Simulation summary

1. trigonal NbWCN [No. 156], Ta_Nb center, 11.1% Ta-doped: PBE density of states within about 0.4 eV of the Fermi level 0.266 states/eV per atom